Formula	Case	Functional	Remark	log10 of the uptake rate ratio of Mo(110) to SiO2 at 150 °C	log10 of the uptake rate ratio of Mo(110) to SiO2 at 250 °C	log10 of the uptake rate ratio of Mo(110) to SiO2 at 350 °C
pristine Mo(110) compared to a-SiO2 with a surface OH density of 4.1 per nm²	initial uptake of methoxo(methyl)bis(methylcyclopentadienyl)hafnium with no inhibitor, precursor at 10 Pa	transition-state theory on optB88-vdW//r2SCAN+rVV10 (no better than guessing on published processes)	r2SCAN+rVV10 missed its lab check on sticking probabilities; first steps on ideal surfaces, not a film's selectivity; one patch of a glass that a learned potential made; the reference surface relaxed to a lower form; the slab has a lower form; this approach missed its lab check on selectivity; uptake on Mo(110) may be too high	0.0	0.0	0.1